| Compound | Case | Functional | Mean bond length ⟨Co–OH⟩ [angstrom] | Mean Co–O(aqua) distance [angstrom] | Average number of H-bonds donated to outer-shell waters | Average hydrogen-bond number ⟨N_HB⟩ (donor: outer waters, acceptor: solute) |
|---|---|---|---|---|---|---|
| [Co(OH)(H2O)5]2+ (solvent: water) | octahedral, S = 0 | B3LYP-D4/C-PCM with 12 explicit outer waters | 1.878 | 1.932 | 10.5 | 2.5 |